{"compound": "TeI4", "space_group": "I41/amd", "method": "rev-vdW-DF2", "remark": "doubtful", "hole mass (harmonic mean over directions) [m_e]": 1.644}
{"compound": "Sr2MgAsPO8", "space_group": "R3m, rhombohedral", "method": "r2SCAN meta-GGA", "hole mass (harmonic mean over directions) [m_e]": 5.013, "median energy of the optical transitions [eV]": 11.64}
{"compound": "As2S2Te", "space_group": "R3m, rhombohedral", "method": "r2SCAN+D3(BJ)", "hole mass (harmonic mean over directions) [m_e]": 0.412}
{"compound": "Ag2HgSiOTe3", "space_group": "Cm, monoclinic", "method": "r2SCAN meta-GGA", "hole mass (harmonic mean over directions) [m_e]": 0.385}
{"compound": "Cs2HI", "space_group": "P4/mbm, tetragonal", "method": "DFT (PBEsol)", "hole mass (harmonic mean over directions) [m_e]": 2.814}
{"compound": "Ga2Si2O7", "space_group": "C2/m, monoclinic", "system": "under uniaxial strain of -3.6% in the [001] direction, other dimensions fixed", "method": "GLLB-SC", "remark": "doubtful: the differences between the cells may be largely numerical noise or rounding", "hole mass (harmonic mean over directions) [m_e]": 1.791}
{"compound": "C7H8O2Te", "space_group": "P-1, triclinic", "system": "4 GPa", "method": "r2SCAN+D3(BJ)-ATM", "remark": "doubtful: the cell isn't fully relaxed", "hole mass (harmonic mean over directions) [m_e]": 1.365}
{"compound": "CsRb3P2Br10", "space_group": "Pmm2, orthorhombic", "method": "r2SCAN+D4", "hole mass (harmonic mean over directions) [m_e]": 1.734}
{"compound": "In3GaSe4", "space_group": "P3m1, trigonal", "system": "[11-20] axis strained uniaxially by -1.6%", "method": "r2SCAN+D3(BJ)", "hole mass (harmonic mean over directions) [m_e]": 0.253, "energy relative to the unstrained cell [meV/atom]": 1.552, "uniaxial stress, positive in tension [GPa]": -1.103}
{"compound": "CsSrBi", "space_group": "P4/nmm, tetragonal", "system": "2 GPa", "method": "HLE16", "remark": "doubtful", "hole mass (harmonic mean over directions) [m_e]": 1.218}
{"compound": "ScAsS4", "space_group": "I-4, tetragonal", "method": "DFT (PBEsol)", "hole mass (harmonic mean over directions) [m_e]": 1.032}
{"compound": "BaSe2S", "space_group": "P-421m", "method": "DFT (PBEsol)", "hole mass (harmonic mean over directions) [m_e]": 0.744}
{"compound": "scheelite-type LuVO4", "space_group": "I41/a", "system": "+0.75% shear strain between [001] and [100]", "method": "r2SCAN meta-GGA", "hole mass (harmonic mean over directions) [m_e]": 2.112, "energy relative to the unstrained cell [meV/atom]": 0.115, "shear stress [GPa]": 0.487}
{"compound": "Mg4SSe3", "space_group": "Amm2, orthorhombic", "system": "+1.2% isotropic strain within the (001) plane", "method": "DFT (PBEsol)", "hole mass (harmonic mean over directions) [m_e]": 0.594, "energy relative to the unstrained cell [meV/atom]": 0.889, "mean in-plane stress, positive in tension [GPa]": 0.472}
{"compound": "PbMg2SeTe2", "space_group": "Cm", "system": "on the lattice of PbCd2SeTe2", "method": "DFT (PBEsol)", "hole mass (harmonic mean over directions) [m_e]": 0.681}
{"compound": "Si3Ge5O16", "space_group": "P1", "system": "at 3 GPa", "method": "HSE06 hybrid DFT", "remark": "doubtful", "hole mass (harmonic mean over directions) [m_e]": 3.665}
{"compound": "LiNbO3-type LiTaO3", "system": "under +3.38% shear between [0001] and [11-20]", "method": "r2SCAN meta-GGA", "remark": "doubtful", "hole mass (harmonic mean over directions) [m_e]": 1.994}
{"compound": "Ga4TaNb3O16", "space_group": "C2, monoclinic", "system": "[001] axis strained uniaxially by -1.2%", "method": "DFT (PBEsol)", "remark": "doubtful", "hole mass (harmonic mean over directions) [m_e]": 2.032}
{"compound": "La2Te2S", "space_group": "R-3m, rhombohedral", "system": "+3% isotropic strain within the (0001) plane", "method": "r2SCAN+D4", "hole mass (harmonic mean over directions) [m_e]": 1.516, "energy relative to the unstrained cell [meV/atom]": 11.75, "mean in-plane stress, positive in tension [GPa]": 1.685}
{"compound": "CrGaB2O6", "space_group": "R-3, rhombohedral", "system": "[0001] axis strained uniaxially by +1.5%", "method": "rSCAN", "remark": "doubtful", "hole mass (harmonic mean over directions) [m_e]": 3.314}
{"compound": "IAtCl2", "space_group": "P-1", "system": "at 0.5 GPa", "method": "rVV10", "remark": "doubtful: the gap is so narrow that the bands may be inverted", "hole mass (harmonic mean over directions) [m_e]": 0.445}
{"compound": "Ga7PAs6", "space_group": "R3m", "method": "DFT (PBEsol)", "hole mass (harmonic mean over directions) [m_e]": 0.091}
{"compound": "K2NaLiPbO4", "space_group": "Cm, monoclinic", "method": "DFT (PBEsol)", "remark": "doubtful", "hole mass (harmonic mean over directions) [m_e]": 3.478}
{"compound": "Tl2Ga2S3Te", "space_group": "Pm, monoclinic", "method": "r2SCAN meta-GGA", "hole mass (harmonic mean over directions) [m_e]": 0.477}
{"compound": "RbLaS2", "space_group": "R-3m, rhombohedral", "method": "DFT (PBEsol)", "hole mass (harmonic mean over directions) [m_e]": 0.754}
{"compound": "Li3RhH6", "space_group": "C2/m, monoclinic", "method": "r2SCAN meta-GGA", "hole mass (harmonic mean over directions) [m_e]": 0.535}
{"compound": "Hf4SnS9Se", "space_group": "P3m1, trigonal", "system": "2 GPa", "method": "TASK", "hole mass (harmonic mean over directions) [m_e]": 0.362}
{"compound": "C7H3ClN2O2", "space_group": "P-1, triclinic", "method": "rVV10", "remark": "doubtful", "hole mass (harmonic mean over directions) [m_e]": 3.870}
{"compound": "C5FeO5", "space_group": "C2/c, monoclinic", "system": "-2.4% isotropic strain within the (100) plane", "method": "r2SCAN+rVV10", "remark": "doubtful", "hole mass (harmonic mean over directions) [m_e]": 5.872}
{"compound": "CsTaAs2O8", "space_group": "C2/m, monoclinic", "system": "+0.5% isotropic strain within the (010) plane", "method": "r2SCAN meta-GGA", "remark": "doubtful", "hole mass (harmonic mean over directions) [m_e]": 4.208}
{"compound": "MgPbZn2Se2S2", "space_group": "Cm, monoclinic", "method": "DFT (PBEsol)", "hole mass (harmonic mean over directions) [m_e]": 0.640, "shear modulus (Hill average) [GPa]": 13.76, "Young's modulus (Hill average) [GPa]": 37.94, "Poisson's ratio (Hill average)": 0.379, "longitudinal speed of sound in a polycrystal [km/s]": 3.628}
{"compound": "4H-GeC", "system": "[0001] axis strained uniaxially by -4.5%", "method": "r2SCAN+D3(BJ)-ATM", "hole mass (harmonic mean over directions) [m_e]": 0.387, "energy relative to the unstrained cell [meV/atom]": 38.04, "uniaxial stress, positive in tension [GPa]": -23.17}